Simulation summary

oxygen interstitial near the heterointerface of an amorphous SiO$_2$ film on amorphous InGaZnO$_4$, 0.4 Å into the amorphous InGaZnO4 from interface 2, bonded to 1 O + 1 Si at charge +1, bonded to 1 Si + 1 Zn at charge -2 by TASK (remark: one site in one model; a metastable level in HSE06; the glass itself may hold the carrier; the defect moves or rebonds away from this site; the same calculation in HSE06 missed its lab check) → (0/-1) charge transition level above the VBM of amorphous InGaZnO$_4$ 0.69 eV
vacant O site near the boundary between non-crystalline Al$_2$O$_3$ and non-crystalline InGaZnO$_4$, 1.6 Å into the amorphous InGaZnO4 from interface 2 by HSE (remark: one site in one model; one charge is only metastable; the glass itself may hold the carrier; includes a wider rearrangement of the stack; a lower structure may be missing; this method missed its lab check) → (+2/+1) charge transition level above the VBM of amorphous InGaZnO$_4$ 3.30 eV, (+2/0) charge transition level above the VBM of amorphous InGaZnO$_4$ 2.76 eV
vacant O site near the boundary between non-crystalline HfO$_2$ and non-crystalline InGaZnO$_4$, 2.4 Å into the amorphous InGaZnO4 from interface 1, at a site bonded to 1 Ga + 2 In + 1 Zn by HISS (remark: one site in one model; one charge is only metastable; includes a wider rearrangement of the stack; not converged with the cell's size; a lower structure may be missing; the same calculation in HSE06 missed its lab check) → (+2/+1) charge transition level above the VBM of amorphous InGaZnO$_4$ 4.61 eV